First-principles data

pristine GaAs (110) facet, C atom (bonded to 3 F and C; C-F 1.34 to 1.35 Å, C-C 1.53 Å) of intact adsorbed hexafluoroacetylacetone (enol), coverage 0.74 per nm²
functional: PBEsol ΔSCF on r2SCAN+rVV10 geometries
remark: its lab check passed, but had no case like this
BE(C 1s) relative to E_vac of the surface prior to adsorption (single-line experimental calibration): 296.37 eV